Simulation summary

| crystal | symmetry | system | method | remark | result |
|---|---|---|---|---|---|
| tetragonal RbKMgH4 | I4mm | - | r²SCAN+rVV10 | doubtful | hole mass (harmonic mean over directions) 1.521 m_e |
| CoCl3 | R-3 | sheet, 1 layer | rev-vdW-DF2 | - | hole mass (harmonic mean over directions) 3.688 m_e |
| monoclinic Sr2Bi2O2Te3 | C2/m | - | PBEsol | doubtful | hole mass (harmonic mean over directions) 0.384 m_e |
| monoclinic V2MnBr6 | C2/m | - | SOGGA | not the ground state; doubtful: the gap is so narrow that the bands may be inverted | hole mass (harmonic mean over directions) 4.866 m_e |
| monoclinic Mg2ZnCd3Se4Te2 | Cm | - | PBEsol | - | hole mass (harmonic mean over directions) 0.282 m_e; energy of mixing from MgZn2Se2Te and MgCd2Se2Te in the Cmc21 structure -0.823 meV/atom |
| monoclinic ordered Zn0.25Hg0.75S0.5Se0.5 | C2 | - | r2SCAN | doubtful: the gap is so narrow that the bands may be inverted | hole mass (harmonic mean over directions) 0.072 m_e |
| orthorhombic Lu2ZrO5 | Cmcm | - | r2SCAN | - | hole mass (harmonic mean over directions) 1.685 m_e |
| orthorhombic ordered GaSe0.5S0.5 | Imm2 | - | vdW-DF2 | - | hole mass (harmonic mean over directions) 0.339 m_e |
| K2MgGeS4 | C2 | - | r²SCAN+D3(BJ) | doubtful | hole mass (harmonic mean over directions) 1.661 m_e |
| monoclinic Sc2Bi2Sb2Te9 | Cm | - | HSE03 | doubtful: differences from other cells or methods may come from unequal k-meshes, smearings or other settings | hole mass (harmonic mean over directions) 0.260 m_e |
| RbKCl4 | P-1 | - | PBEsol | doubtful | hole mass (harmonic mean over directions) 1.033 m_e |
| Pb2CdSTe2 | P-3m1 | - | vdW-DF-cx | - | hole mass (harmonic mean over directions) 0.554 m_e |
| hexagonal ordered Na0.5Li0.5O | P63/mmc | - | r²SCAN+D4 | - | hole mass (harmonic mean over directions) 1.587 m_e |
| monoclinic CaH2PbO2Br2 | Cm | - | LDA | - | hole mass (harmonic mean over directions) 1.682 m_e |
| trigonal SrZn2Sb2O8 | P-3 | - | PBEsol | doubtful | hole mass (harmonic mean over directions) 5.089 m_e |
| Mg3Zn2CdSe3Te3 | Cm | - | PBEsol+D3 | - | hole mass (harmonic mean over directions) 0.261 m_e; energy of mixing from MgCdSeTe and MgZnSeTe in the R3m structure -2.135 meV/atom |